Simulation summary

[r2SCAN+rVV10] ordered HgTe0.75Se0.25 (P-4m2): elongation of the Wulff shape = 1.04, degree of flatness of the equilibrium particle shape = 1, fraction of the Wulff shape covered by the predominant {hkl} family = 39 %, area-weighted mean surface energy from the Wulff construction = 0.24 J m⁻², formation energy ΔE_f for a 5 nm crystallite = -0.105 eV per atom, sphericity Ψ of the equilibrium particle shape = 0.92
[DFT (r2SCAN)] Ti3CuGa2 (Cmmm): elongation of the Wulff shape = 1.16, degree of flatness of the equilibrium particle shape = 1.06, area-weighted mean surface energy from the Wulff construction = 1.763 J m⁻², formation energy ΔE_f for a 5 nm crystallite = -0.195 eV per atom, sphericity Ψ of the equilibrium particle shape = 0.92
[DFT (r2SCAN)] Ag2PdF4 (I4/mmm): elongation of the Wulff shape = 1, degree of flatness of the equilibrium particle shape = 1.23, area-weighted mean surface energy from the Wulff construction = 0.26 J m⁻², formation energy ΔE_f for a 5 nm crystallite = -1.215 eV per atom
[r2SCAN+rVV10] In5Se (C2/m): elongation of the Wulff shape = 1.06, degree of flatness of the equilibrium particle shape = 1.13, fraction of the Wulff shape covered by the predominant {hkl} family = 45 %, area-weighted mean surface energy from the Wulff construction = 0.47 J m⁻², formation energy ΔE_f for a 5 nm crystallite = -0.055 eV per atom, sphericity Ψ of the equilibrium particle shape = 0.91
[DFT (r2SCAN)] NpTaO4 (C2/c): elongation of the Wulff shape = 1.17, degree of flatness of the equilibrium particle shape = 1.265, fraction of the Wulff shape covered by the predominant {hkl} family = 24 %, area-weighted mean surface energy from the Wulff construction = 1.00 J m⁻², formation energy ΔE_f for a 5 nm crystallite = -3.255 eV per atom, sphericity Ψ of the equilibrium particle shape = 0.92
[r2SCAN+rVV10] Sc2CBi (P63/mmc): elongation of the Wulff shape = 1.16, degree of flatness of the equilibrium particle shape = 1, area-weighted mean surface energy from the Wulff construction = 1.30 J m⁻², formation energy ΔE_f for a 5 nm crystallite = -0.612 eV per atom
[r2SCAN+rVV10] Fe6CoSi (P4/mmm): elongation of the Wulff shape = 1, degree of flatness of the equilibrium particle shape = 1.016, area-weighted mean surface energy from the Wulff construction = 2.77 J m⁻², formation energy ΔE_f for a 5 nm crystallite = 0.084 eV per atom, sphericity Ψ of the equilibrium particle shape = 0.97
[r2SCAN+rVV10] Sc4GeTe3 (Cmmm): elongation of the Wulff shape = 1.05, degree of flatness of the equilibrium particle shape = 1.012, fraction of the Wulff shape covered by the predominant {hkl} family = 67 %, area-weighted mean surface energy from the Wulff construction = 0.66 J m⁻², formation energy ΔE_f for a 5 nm crystallite = -1.141 eV per atom, sphericity Ψ of the equilibrium particle shape = 0.81
[r2SCAN+rVV10] KSc3Se4 (P63/mmc): elongation of the Wulff shape = 1, degree of flatness of the equilibrium particle shape = 1.21, fraction of the Wulff shape covered by the predominant {hkl} family = 26 %, area-weighted mean surface energy from the Wulff construction = 0.782 J m⁻², formation energy ΔE_f for a 5 nm crystallite = -1.720 eV per atom, sphericity Ψ of the equilibrium particle shape = 0.95
[r2SCAN+rVV10] LaAuTe2 (Pbcm) (remark: with most of the surface rearranged): elongation of the Wulff shape = 1.03, degree of flatness of the equilibrium particle shape = 1.12, fraction of the Wulff shape covered by the predominant {hkl} family = 30 %, area-weighted mean surface energy from the Wulff construction = 0.631 J m⁻², formation energy ΔE_f for a 5 nm crystallite = -1.060 eV per atom, sphericity Ψ of the equilibrium particle shape = 0.94
[DFT (r2SCAN)] Hf8Zr2NiSb5 (I422): elongation of the Wulff shape = 1, degree of flatness of the equilibrium particle shape = 1.03, fraction of the Wulff shape covered by the predominant {hkl} family = 29 %, area-weighted mean surface energy from the Wulff construction = 1.53 J m⁻², formation energy ΔE_f for a 5 nm crystallite = -0.339 eV per atom, sphericity Ψ of the equilibrium particle shape = 0.97
[r2SCAN+rVV10] Y5Rh2Bi (I4/mcm): elongation of the Wulff shape = 1, degree of flatness of the equilibrium particle shape = 1.3, fraction of the Wulff shape covered by the predominant {hkl} family = 21 %, area-weighted mean surface energy from the Wulff construction = 1.15 J m⁻², formation energy ΔE_f for a 5 nm crystallite = -0.535 eV per atom, sphericity Ψ of the equilibrium particle shape = 0.96
[r2SCAN+rVV10] tetragonal TlInTe2 (I4/mcm): elongation of the Wulff shape = 1.86, degree of flatness of the equilibrium particle shape = 1, fraction of the Wulff shape covered by the predominant {hkl} family = 38 %, area-weighted mean surface energy from the Wulff construction = 0.37 J m⁻², formation energy ΔE_f for a 5 nm crystallite = -0.376 eV per atom, sphericity Ψ of the equilibrium particle shape = 0.92
[DFT (r2SCAN)] Ca2CrNbO6 (P2_1/c): elongation of the Wulff shape = 1.01, degree of flatness of the equilibrium particle shape = 1.02, fraction of the Wulff shape covered by the predominant {hkl} family = 24 %, area-weighted mean surface energy from the Wulff construction = 1.48 J m⁻², formation energy ΔE_f for a 5 nm crystallite = -2.943 eV per atom, sphericity Ψ of the equilibrium particle shape = 0.939
[DFT (r2SCAN)] V2W4Mo3 (P-3m1): elongation of the Wulff shape = 1.03, degree of flatness of the equilibrium particle shape = 1, fraction of the Wulff shape covered by the predominant {hkl} family = 33 %, area-weighted mean surface energy from the Wulff construction = 3.42 J m⁻², formation energy ΔE_f for a 5 nm crystallite = 0.322 eV per atom, sphericity Ψ of the equilibrium particle shape = 0.96
[r2SCAN+rVV10] In4Se3S2 (C2/m) (remark: with most of the surface rearranged): elongation of the Wulff shape = 1.32, degree of flatness of the equilibrium particle shape = 1.08, fraction of the Wulff shape covered by the predominant {hkl} family = 29 %, area-weighted mean surface energy from the Wulff construction = 0.35 J m⁻², formation energy ΔE_f for a 5 nm crystallite = -0.573 eV per atom, sphericity Ψ of the equilibrium particle shape = 0.893